Simulation summary

Task: estimate the DD-PBE0 on HSE06 geometries result for a N–Ca defect pair (N_O–Ca_Hf) in m-HfO2 (charge 0, spin 1/2, on the O site with 3 Hf at a mean 2.08 Å, about C1 symmetry, nucleus: Hf with 7 O at 2.07 to 2.24 Å and 1 N at 2.28 Å, 2.28 Å from the atom with the most spin) (remark: the isotropic part lacks core polarization).
Answer: isotropic hyperfine coupling constant of ¹⁷⁷Hf -9.13 MHz and ¹⁷⁷Hf anisotropic hyperfine parameter b (A∥ = a + 2b) -0.37 MHz